When orthorhombic Ga2SbP in No. 26 (fixed Ga2AsP cell) is calculated with TPSS, the calculated E_gap is 0.35 eV.
When monoclinic C10H2I2O2S2 in No. 14 (P = 6 GPa) is calculated with HSE06+D3(BJ), the calculated E_gap is 0.79 eV.